Computed values

crystal, space group, case, method, result
ZnInAsSe, R3m, -, HSE06 hybrid DFT, calculated band gap 1.0 eV
TaMo3, Immm, (110) facet, r2SCAN meta-GGA, surface energy 3.2 J m-2